Calculated properties

We ran optB88-vdW//rev-vdW-DF2 on *Al(C2H5)2Cl → *Al(C2H5)2 + *Cl on Ni2Al3(10-11) (Al-terminated) (remark: the same calculation in rev-vdW-DF2 missed its lab check) and found that its activation barrier from the adsorbed reactant is 0.32 eV and its energy of the transition state relative to the gas-phase reactant is -1.63 eV.